At the MACE-MPA-0 (machine-learned potential) level, monoclinic In4BAs3Sb2 (Cm) shows a bulk modulus K of 51 GPa. At the HSEsol level, tetragonal MoCu2 (I4/mmm) shows a bulk modulus K of 199 GPa. According to PET-MAD-S 1.6 (machine-learned potential), orthorhombic Ca4RhGa3 (Pmm2) has a bulk modulus K of 39 GPa. According to MACE-MPA-0 (machine-learned potential), TaWFe2Co8 (P-4m2) has a bulk modulus K of 252 GPa. At the r²SCAN level, HfZrIr2Co2In2 (P-4m2) shows a bulk modulus K of 176 GPa. According to PBEsol, tetragonal RhNi3Cu4 (I4/mmm) has a bulk modulus K of 203 GPa. According to PET-MAD-S 1.6 (machine-learned potential), trigonal InGa5AsBi5 (P3m1) has a bulk modulus K of 45 GPa. At the PBEsol level, monoclinic PtCu5 (P2/m) shows a bulk modulus K of 187 GPa.